DFT results

Q: What does DFT (r2SCAN) give for Ga₄In₃P₂As₅ (#8)?
A: The isotropic aggregate VS is 2.781 km s⁻¹ and the θD from elastic constants is 317.4 K.

Q: What does PET-OMAD-S (machine-learned potential) give for SnHgAgCuS₂Se₂ (#1)?
A: The isotropic aggregate VS is 1.633 km s⁻¹ and the θD from elastic constants is 190.5 K.

Task: estimate the DFT (PBEsol) result for Pt₃Ti₃Ge₂Si (#44).
Answer: isotropic aggregate VS 2.627 km s⁻¹ and θD from elastic constants 340.6 K

Q: What does MACE-MPA-0 (machine-learned potential) give for RuCoZr₂Hf₂Si₄ (#8)?
A: The isotropic aggregate VS is 3.305 km s⁻¹ and the θD from elastic constants is 431.8 K.

Task: estimate the PET-OMAD-S (machine-learned potential) result for Cs8Ag3AuBi4 (C2/m).
Answer: isotropic aggregate VS 0.930 km s⁻¹ and θD from elastic constants 89.28 K

Task: estimate the PET-OMat-S (machine-learned potential) result for ordered MnAlSi₀.₇₅Ge₀.₂₅ (#107).
Answer: isotropic aggregate VS 3.738 km s⁻¹ and θD from elastic constants 513.3 K

Task: estimate the WC result for Ca2MgS3 (Immm).
Answer: isotropic aggregate VS 4.070 km s⁻¹ and θD from elastic constants 486.7 K

Task: estimate the hybrid DFT (HSE06) result for Au₄PtPdCa (#119).
Answer: isotropic aggregate VS 1.482 km s⁻¹ and θD from elastic constants 187.9 K

Task: estimate the DFT (PBEsol) result for In12SeS3 (R-3m).
Answer: isotropic aggregate VS 1.549 km s⁻¹ and θD from elastic constants 177.1 K

Task: estimate the PET-MAD-S 1.6+D3(BJ) (machine-learned potential) result for PbSnZn₄Ge₂As₈ (#5).
Answer: isotropic aggregate VS 2.446 km s⁻¹ and θD from elastic constants 281.7 K

Task: estimate the PET-OMat-S (machine-learned potential) result for CoPd2Pt2Ni4 (Imm2).
Answer: isotropic aggregate VS 2.405 km s⁻¹ and θD from elastic constants 340.6 K

Task: estimate the SevenNet-0 (machine-learned potential) result for Pd₂Fe₅MnTi₈ (#139).
Answer: isotropic aggregate VS 2.289 km s⁻¹ and θD from elastic constants 322.5 K

Task: estimate the PET-MAD-S 1.6 (machine-learned potential) result for WMo₄NbCN₅ (#6).
Answer: isotropic aggregate VS 3.587 km s⁻¹ and θD from elastic constants 547.4 K

Task: estimate the PET-OMat-S (machine-learned potential) result for Zr3TiFe4H4 (Fmm2).
Answer: isotropic aggregate VS 2.719 km s⁻¹ and θD from elastic constants 409.2 K

Task: estimate the SOGGA result for CsKI2O6 (Pm).
Answer: isotropic aggregate VS 1.802 km s⁻¹ and θD from elastic constants 226.9 K

Q: What does MACE-MPA-0 (machine-learned potential) give for ordered TiTa₁.₅Nb₀.₅Mn₃ (#107)?
A: The isotropic aggregate VS is 3.039 km s⁻¹ and the θD from elastic constants is 420.1 K.

Task: estimate the PET-MAD-S 1.6 (machine-learned potential) result for Al₂GaB₂P₄N (#44).
Answer: isotropic aggregate VS 4.946 km s⁻¹ and θD from elastic constants 665.4 K

Task: estimate the EAM (force field) result for Al₄Ag₃Cu₂ (#42).
Answer: isotropic aggregate VS 2.425 km s⁻¹ and θD from elastic constants 323.8 K

Task: estimate the PET-OMat-S (machine-learned potential) result for Ag2CdGeTe3S (P1).
Answer: isotropic aggregate VS 1.535 km s⁻¹ and θD from elastic constants 164.3 K

Task: estimate the Stillinger-Weber (force field) result for Cd₆Te₃S₂Se (#8).
Answer: isotropic aggregate VS 2.158 km s⁻¹ and θD from elastic constants 231.1 K

Q: What does DFT (PBEsol) give for CoSrSeO₆ (#149)?
A: The isotropic aggregate VS is 3.290 km s⁻¹ and the θD from elastic constants is 475.1 K.

Q: What does SevenNet-l3i5 (machine-learned potential) give for Ag7AuSn (Imm2)?
A: The isotropic aggregate VS is 1.149 km s⁻¹ and the θD from elastic constants is 146.3 K.

Task: estimate the Stillinger-Weber (force field) result for Zn₆Cd₆S₉TeSe₂ (#157).
Answer: isotropic aggregate VS 2.774 km s⁻¹ and θD from elastic constants 321.8 K

Q: What does DFT (r2SCAN) give for Al₂Rh₃IrW₂ (#107)?
A: The isotropic aggregate VS is 3.420 km s⁻¹ and the θD from elastic constants is 469.7 K.

Task: estimate the DFT (r2SCAN) result for ordered MgGeP₀.₅SbAs₀.₅ (#5).
Answer: isotropic aggregate VS 2.474 km s⁻¹ and θD from elastic constants 273.8 K

Q: What does PET-OMat-S (machine-learned potential) give for Bi₃CoMn₂S₆ (#12)?
A: The isotropic aggregate VS is 1.776 km s⁻¹ and the θD from elastic constants is 217.3 K.

Q: What does DFT (PBEsol) give for CoRh₅ (#164)?
A: The isotropic aggregate VS is 3.660 km s⁻¹ and the θD from elastic constants is 513.8 K.

Q: What does PET-OMAD-S (machine-learned potential) give for Al₂Cu₄Rh₄Nb₅Ti (#42)?
A: The isotropic aggregate VS is 2.318 km s⁻¹ and the θD from elastic constants is 317.7 K.

Task: estimate the DFT (PBEsol) result for PdCo₄Fe₅ (#83).
Answer: isotropic aggregate VS 2.647 km s⁻¹ and θD from elastic constants 393.3 K

Q: What does SevenNet-l3i5 (machine-learned potential) give for Lu8O8H3F5 (R3m)?
A: The isotropic aggregate VS is 2.521 km s⁻¹ and the θD from elastic constants is 363.7 K.

Task: estimate the PET-MAD-S 1.6 (machine-learned potential) result for In₃AuCa₃SiGe (#174).
Answer: isotropic aggregate VS 2.531 km s⁻¹ and θD from elastic constants 292.0 K

Task: estimate the DFT (PBEsol) result for Sc₆TeS₄ (#12).
Answer: isotropic aggregate VS 3.426 km s⁻¹ and θD from elastic constants 423.5 K